- AlN (space group P63mc) doped with 3.0×10²¹ cm⁻³ C (6.25% of the Al sublattice), supercell with periodic neutral dopants, lattice constants from r2SCAN for the undoped host, m site, no spin-orbit: LAK on r2SCAN geometries (remark: not checked against measurements) valence-band shift ΔE_v relative to the undoped crystal, aligned at the host cores -0.037 eV, unfolded spectral weight of the valence band maximum 70 %, C character of the VBM 0.9 %, VBM spin splitting (minority − majority) 0.023 eV, CBM shift upon doping, with host-core alignment -0.357 eV, spectral weight retained by the conduction band edge 59 %